Computed values

formula  space group  case  functional  total energy per atom referenced to zero strain [meV per atom]  average in-plane normal stress (+ tensile, − compressive) [GPa]
rock-salt MgO  -  biaxially strained by +2.4% in the (110) plane  vdW-DF-cx  11.96  8.158
LiCa2PSe  P4/mmm  -1.5% biaxial strain in the (001) plane  LDA  5.090  -2.295
ZrCdAg2S4  I-42m  biaxially strained by -0.5% in the (100) plane  PBEsol  0.114  -0.153
beta-Ga2O3  C2/m  biaxially strained by -1.5% in the (010) plane  GFN1-xTB (tight binding)  3.929  -3.830